DFT results

Formula; Symmetry; System; Theory; Remark; log10 permeability in atoms/(m·s) at 100 °C; log10 permeability in atoms/(m·s) at 400 °C; log10 permeability in atoms/(m·s) at 800 °C
Mo3Al; #223; P interstitial migration, exposed to P2 at 1 bar, extrapolated from infinite dilution, ignoring compound formation; RPBE + harmonic transition-state theory on rescaled r²SCAN geometries and vibrations; not checked against measurements; -31.3; -9.5; 0.7
copper; #225; Br interstitial migration, Br displaces a lattice Cu atom and takes its site en route, Br2 pressure of 1 bar, dilute-solution approximation, compound formation neglected; RPBE + harmonic transition-state theory on rescaled r²SCAN geometries and vibrations; "not checked against measurements; the small cell strains the interstitial, raising its energy; the small cell strains the saddle, raising its energy; one saddle of the network is mostly a move of host atoms, with an assumed prefactor; one hop wasn't confirmed by a DFT saddle, so a barrier may be higher"; -54.3; -22.0; -7.0